1. Ga2NP (P3m1, #156), at the lattice parameters of Al2NP: PBE (remark: without LO-TO splitting) ω_max(Γ) 574 1/cm